DFT results

- amorphous Ga-Zn oxide (Ga:Zn = 2:1), Ga atom (with a share of the trapped electrons; neighbours O at 1.84, 1.95 and 2.07 Å; nearest metal Ga at 2.64 Å; 1.54 Å from the defect) at an O vacancy (charge 0; the missing O was bonded to 3 Ga; nearest metals Ga at 1.4 Å, Ga at 1.5 Å, Ga at 2.8 Å, Ga at 3.4 Å and Ga at 3.6 Å): HSE06 ΔSCF on r²SCAN geometries (remark: not checked against measurements; a learned potential made the glass; includes a lasting rearrangement of the glass) core-level Ga 2p binding-energy shift (relative to its element's mean in the defect-free film) -0.47 eV
- amorphous In-Ga-Zn oxide (In:Ga:Zn = 5:1:3), O atom (bonded to 2 In and 2 Zn; 3.74 Å from the defect) at an O vacancy with one H 3.8 Å away (charge -1; as H on metal; the missing O was bonded to 1 Ga and 2 Zn; the metals nearest to the vacant site are In at 1.6 Å, In at 1.8 Å, Zn at 1.9 Å, Zn at 3.5 Å and In at 3.6 Å): r²SCAN (remark: not checked against measurements; a learned potential made the glass; it may ionize in a larger cell; metals trap two of the electrons, and in HSE06 such forms are almost never as stable as charge +1; without the cell's charged background, about 0.2 eV higher per unit of positive charge; with the core hole its sign may differ) initial-state O 1s binding-energy shift (relative to its element's mean in the defect-free film) -0.06 eV, initial-state O 1s binding-energy shift (relative to the same atom without the defect) -0.32 eV
- dissociation of adsorbed TaBr5 into adsorbed TaBr4 and Br on the H-covered, Al-terminated Al3Ta(110) surface (17.2 H nm⁻²), lateral cell area: 1.4 nm²: optB88-vdW//rev-vdW-DF2 (remark: the same calculation in rev-vdW-DF2 missed its lab check on clean surfaces' barriers; the surface itself rearranges; the layer rearranges into a higher form than its reference, and a lower one may exist; it may split as it lands; the saddle has no imaginary mode on a rigid slab; the search may have missed a lower arrangement of the layer; may include a further rebuilding of the surface; the saddle is mainly another motion than the bond's breaking) activation barrier from the adsorbed reactant 0.31 eV
- α-cristobalite SiO2(101) with a single-silanol density of 4.9 nm⁻², reaction O-AlH2(NEtMe2)* + NH3 → O-AlH(NH2)(NEtMe2)* + H2 (co-reactant's ligand exchange; following O-H* + AlH3(NEtMe2) → O-AlH2(NEtMe2)* + H2; the grafted Al is bonded to one O of the surface), lateral cell size 1.63 nm²: HSE06-D3(BJ)//r²SCAN+rVV10 computed gap of the thin slab with its surface states (before the step) 6.37 eV, highest occupied level of the slab (before the step, relative to vacuum) -7.16 eV, lowest unoccupied level of the slab (before the step, relative to vacuum) -0.79 eV, computed gap of the thin slab with its surface states (at the transition state) 6.44 eV, computed gap of the thin slab with its surface states (after the step, with any gaseous product gone) 6.09 eV, highest occupied level of the slab (after the step, with any gaseous product gone, relative to vacuum) -6.74 eV
- *RhF6 → *RhF5 + *F on CO*-precovered Rh(111), 7.9 CO* nm⁻², lateral cell area: 1.01 nm²: r²SCAN+rVV10//rev-vdW-DF2 (remark: the same calculation in rev-vdW-DF2 missed its lab check on clean surfaces' barriers; the energy of spin polarization is rev-vdW-DF2's; any barrier to entering the layer is left out; the slab's lower magnetic state isn't used) energy of the transition state relative to the gas-phase reactant -3.15 eV
- α-Al2O3, oxygen-site carbon adjacent to aluminum-site lanthanum, q = 0: r²SCAN (remark: such values missed their lab check) initial-state O 1s binding-energy shift from the perfect crystal (one atom 2.5 Å from the defect's centre) -0.29 eV, initial-state O 1s binding-energy shift from the perfect crystal (one atom 2.6 Å from the defect's centre) -0.62 eV, initial-state O 1s binding-energy shift from the perfect crystal (one atom 2.7 Å from the defect's centre, the lower in value of 2 sorts there) -0.41 eV, initial-state O 1s binding-energy shift from the perfect crystal (one atom 2.7 Å from the defect's centre, the higher in value of 2 sorts there) 0.48 eV, initial-state O 1s binding-energy shift from the perfect crystal (one atom 2.8 Å from the defect's centre) 1.16 eV, initial-state O 1s binding-energy shift from the perfect crystal (one atom 2.9 Å from the defect's centre) -0.40 eV
- Al(N(CH3)2)2I* → Al(N(CH3)2)2* + I* step on η2-CuAl(001), Al/Cu-terminated, Miller indices for b < c < a: optB88-vdW//rev-vdW-DF2 (remark: this method puts whole depositions too far uphill) reaction energy (each species adsorbed separately) 0.02 eV
- reaction in water of the HF2⁻ anion with the silicon nitride model compound SiF3-NHSiH3 to break the Si–N bond, microsolvated by 2 extra waters, 1 mol/L etchant, associative route: ωB97M-V/SMD//B3LYP-D4 (remark: this method missed its lab check; a deeper minimum may come first, from which it would be higher; ωB97M-V's Si-N barriers are far below those from measured etch rates) Gibbs energy barrier at 25 °C (largest rise from the reactants or any minimum reached first) 30.1 kJ/mol, log10 of the Eyring rate per bond in s⁻¹ (25 °C, 1 mol/L of etchant) 7.5
- the gas-phase abstraction IrCl(CO)3 + SiH3 → Ir(CO)3 + SiH3Cl: r²SCAN-D4//ωB97X-D3(BJ) (remark: the same calculation in ωB97M-V missed its lab check on transition metals' reaction enthalpies; strong spin-orbit coupling is left out) reaction enthalpy at 298 K -66.3 kJ/mol
- F-43m CdTe containing 9.0×10²⁰ cm⁻³ of Na_Cd defects (6.25% of Cd sites), without spin-orbit coupling, r2SCAN+rVV10 cell size and shape kept as before doping, periodically spaced neutral dopants: LAK on r²SCAN geometries (remark: not checked against measurements) shift of the valence band edge on doping (aligned at the host's cores) 0.067 eV, spectral weight kept by the valence band edge 97 %, share of the valence band edge on Na 0.1 %, shift of the conduction band edge on doping (aligned at the host's cores) 0.184 eV, spectral weight kept by the conduction band edge 94 %, share of the conduction band edge on Na 0.4 %
- amorphous InGaZnO_x (In/Ga/Zn molar ratio 3/2/1), O atom (bonded to 2 In and 1 Ga; 3.06 Å from the defect) at interstitial H (charge -1; as H on metal; nearest metals In at 1.8 Å, Ga at 2.4 Å, Ga at 2.9 Å, In at 2.9 Å and Zn at 3.0 Å): r²SCAN (remark: not checked against measurements; a learned potential made the glass; usually not the lowest form at this charge; without the cell's charged background, about 0.2 eV higher per unit of positive charge; with the core hole its sign may differ) initial-state O 1s binding-energy shift (relative to its element's mean in the defect-free film) 0.32 eV, initial-state O 1s binding-energy shift (relative to the same atom without the defect) -0.03 eV
- reconstructed bare m-HfO2 (001), with O swapped for 2 Cl at 2.8 nm⁻², recoil ejection of Hf from the surface, outward normal kick of 15.22 eV, Hf site with 4 Hf-O and 2 Hf-Cl bonds to the surface, 3.39 Å down from the uppermost atom, 1.06 nm² surface cell at 0 K, one trajectory: r²SCAN molecular dynamics (remark: may be off, as the trajectory didn't conserve energy well) gain in potential energy (at 14.43 fs) 2.44 eV, gain in potential energy (at 27.44 fs) 4.71 eV, gain in potential energy (at 45.32 fs) 6.13 eV, gain in potential energy (at 69.32 fs) 8.76 eV, gain in potential energy (at 96.31 fs) 10.02 eV, gain in potential energy (at 135.31 fs) 10.36 eV
- Cl-covered Pd(111) (1.0 Cl atoms per nm² on the terrace), etch step *PdCl + *Cl → PdCl2(g) (the Pd is an adatom, and takes Cl from the terrace), A = 1.05 nm² per surface cell: r²SCAN+rVV10 (remark: not checked against measurements; r2SCAN+rVV10's magnetism here may be an artefact) reaction energy (to the adsorbed products, before desorption) -0.31 eV
- gas-phase ion-pair formation e⁻ + WF5(SMe) → WF5⁻ + SMe⁺ (rearranged) + e⁻: ωB97M-V//ωB97X-D3(BJ) (remark: not checked against measurements; far from the other functionals) thermochemical threshold energy at 0 K 7.64 eV
- MoP [P-6m2, hexagonal], indium diffusing by the vacancy mechanism, occupying the Mo lattice site, associated with a missing Mo atom: PBEsol on r²SCAN geometries (remark: the same calculation in r2SCAN missed its lab check; a structure wasn't relaxed in its final electronic state; a saddle isn't fully relaxed) activation energy of diffusion at a fixed vacancy concentration 3.74 eV
- the reaction NiI2* → NiI* + I* on Ni/Si-terminated NiSi(010) (axes b < a < c): r²SCAN+rVV10//rev-vdW-DF2 (remark: this method puts whole depositions too far uphill) reaction energy (each species adsorbed separately) -0.29 eV